Computed values

Crystal  Case  Method  Remark  ¹⁷O quadrupole coupling C_Q (eQV_zz/h) [MHz]
amorphous phase of InGaZnO₄ (3 K/ps quench)  O atom (bonded to 2 In and 1 Ga at 1.83 to 2.15 Å), pristine, quenched model 7  r²SCAN with semicore states  such values missed their lab check; a learned potential made the glass  4.61